DFT results

Within HSE06, ZrTa2Pd3Zn6 (Imm2) is found to have a calculated bandgap energy of 0.0 eV.
InBr2Cl (P1) was studied in rVV10, where its V/N equals 30 A^3/atom.